DFT results

formula, symmetry, case, method, result, expt.
Au₂Zn₃, "P3̄m1, No. 164", -, DFT (r2SCAN), cell parameter a 4.302 Å; c lattice constant 5.359 Å; calculated density 11.41 g/cm^3; average nearest-neighbour interatomic distance 2.568 Å, -
aluminum thiophosphate, "I222, No. 23", -, r2SCAN+D3(BJ), cell parameter a 5.615 Å; b 5.633 Å; c lattice constant 9.177 Å; calculated density 2.130 g/cm^3; average nearest-neighbour interatomic distance 2.083 Å, -
TiGaSi, "Cmcm, No. 63", uniaxially strained by +1.6% along [010], DFT (r2SCAN), cell parameter a 3.630 Å; b 13.81 Å; c lattice constant 3.613 Å; calculated density 5.344 g/cm^3; average nearest-neighbour interatomic distance 2.542 Å; minimum distance from Si to its nearest neighbors 2.464 Å, -
Cr₃Ge, "Pm3̄n, No. 223", -, DFT (r2SCAN), cell parameter a 4.547 Å; calculated density 8.078 g/cm^3; average nearest-neighbour interatomic distance 2.340 Å; minimum distance from Cr to its nearest neighbors 2.273 Å; longest Cr bond length in the first coordination shell 2.784 Å, "a = 4.61 Å (cubic), density = 7.68 g/cm³ (cubic, theoretical)"
niobium diselenide, "P6₃/mmc, No. 194", -, r2SCAN+D3(BJ), cell parameter a 3.471 Å; c lattice constant 25.02 Å; calculated density 6.385 g/cm^3; average nearest-neighbour interatomic distance 2.597 Å, "a = 3.44, c = 25.24 Å (4H, phase reported at Nb excess x 0.05-0.17); NbSe2 (2H, P63/mmc): density = 6.3 g/cm³"
AuAgIn3Sn, Pmm2, -, DFT (r2SCAN), cell parameter a 4.686 Å; b 4.694 Å; c lattice constant 6.607 Å; calculated density 8.776 g/cm^3; average nearest-neighbour interatomic distance 2.863 Å; minimum distance from Ag to its nearest neighbors 2.864 Å, -
Pb₃MgSe₂Te₂, "R3m, No. 160", -, DFT (PBEsol), cell parameter a 4.328 Å; c lattice constant 42.73 Å; calculated density 7.610 g/cm^3; average nearest-neighbour interatomic distance 3.005 Å, -
CdHg₂ZnS₄, "Cm, No. 8", uniaxially strained by -1.5% along [100], hybrid DFT (HSE06), cell parameter a 13.39 Å; b 4.089 Å; c lattice constant 7.131 Å; calculated density 6.099 g/cm^3; average nearest-neighbour interatomic distance 2.447 Å; minimum distance from Cd to its nearest neighbors 2.518 Å, -